Simulation summary

crystal  symmetry  method  remark  ΔEf [eV atom⁻¹]  experimental value
AsCuGa3PTe2  I2_12_12_1  r²SCAN  -  -0.39  -
Ag2CdSiSeTe3  P1  PET-OMAD-S (machine-learned potential)  -  -0.15  -
CdGa2N2O4Zn3  P1  HSE06  -  -1.13  -
Al2Ga3In2N7  Cm  MACE-MPA-0 (machine-learned potential)  -  -0.59  -
La3O4Te4Y  C2  SCAN+rVV10  doubtful: it includes the strain energy of another functional's geometry  -2.64  -
AsBaGe  P-6m2  LDA  -  -0.70  -
AlAu6GaSr4  Fmm2  r²SCAN+SOC  -  -0.75  -
C2Cr4GeLa2Si3  I4mm  r²SCAN  doubtful: it includes the strain energy of another functional's geometry  -0.39  -
Pt2S5Se3Te2  P1  rVV10  -  -0.16  -
Ta3Mo3C4  P4mm  PBEsol  -  -0.36  -
Ba2CuPt  R3m  r²SCAN+SOC  doubtful: it includes the strain energy of another functional's geometry  -0.47  -
Ti6Cu4In5Pb  Amm2  HSE06  -  -0.13  -
BaCl4Zn  Pbcn  HSE06  -  -2.05  -
As2BaHfO8  C2/m  PBEsol  -  -2.29  -
AgAsS  Pnma  HSE06  doubtful: it includes the strain energy of another functional's geometry  -0.14  -
CoMnRuV  F-43m  r²SCAN  -  -0.24  -
CuP2  P2_1/c  r²SCAN  -  -0.17  formation enthalpy = -29 kcal/mol (298 K)
SrPtAuAl5  Imm2  r²SCAN  -  -0.70  -
Cd2O4Sn  C2/m  HSE06  -  -1.28  -
CaNbO8VZr  I-4m2  r²SCAN  -  -3.15  -
N4NbTa2Zr  P-6m2  r²SCAN  -  -1.41  -
V2Fe3S4  Cm  MS1  doubtful: it includes the strain energy of another functional's geometry  -0.49  -
AgInMg2S4  Cm  PBEsol  -  -0.90  -
AlTi  R-3m  LDA  doubtful: it includes the strain energy of another functional's geometry  -0.09  AlTi (P4/mmm): formation enthalpy = -17.4 kcal/mol (298 K)